| Compound | Symmetry | Method | Compression modulus [GPa] |
|---|---|---|---|
| La6InAgZn4 | I4/mmm | MACE-MPA-0 (machine-learned potential) | 45 |
| Mo₃Co₂Ni | P-6m2 | SevenNet-0 (machine-learned potential) | 257 |
| ScTiInAl | I4/mmm | DFT-HSE06 | 85 |
| Cs₂MgI₃Br | Immm | PET-OMAD-S (machine-learned potential) | 14 |
| CaCd₄Zn₂ | I4/mmm | MACE-MPA-0 (machine-learned potential) | 40 |
| Y₂PdAg | Fm-3m | PET-OMAD-S (machine-learned potential) | 83 |
| Sc₂Se₃ | R-3m | PET-OMat-S+D3(BJ) (machine-learned potential) | 39 |
| BaCdGa₂Al | I-4m2 | DFT-PBEsol | 55 |
| Cd4SSe2Te | R3m | PET-MAD-S 1.6 (machine-learned potential) | 63 |
| SrPtAs₂O₈ | C2/m | DFT-PBEsol | 64 |
| CoIr3Sb4S4 | R3 | DFT-PBEsol | 152 |
| BaCaMo₂O₈ | I-4 | DFT-PBEsol | 70 |